Calculated properties

Formula & Space group & Functional & Remark & Energy of mixing from MgIn and MgZn in the P-6m2 structure [meV/atom] \\
\hline
Mg6Zn5In & Imm2 & PET-MAD-S 1.6 (machine-learned potential) & doubtful: the cell and its end members may not have kept one structure & -15.28 \\